Calculated properties

[PBEsol] dried a-SiO2 surface (strained, exposed Si, 1.4 free OH nm⁻²), band of the bend of OH bonded to Si (one mode per cell) at the reacting site before the step O-H* + SiMe3(NMe2) → O-SiMe3* + HNMe2, 1.5 nm² cell (remark: such values missed their lab check in r2SCAN+rVV10; one small patch, and a learned potential made the glass): harmonic frequency ω = 832 cm-1